Computed values

Co₅Ni intermetallic (Cmmm), +1.6% uniaxial strain parallel to [100] by HSEsol → volume 11 Å³ per atom
Ni₂Pt₇ intermetallic (Fmmm) by PBEsol → volume 14 Å³ per atom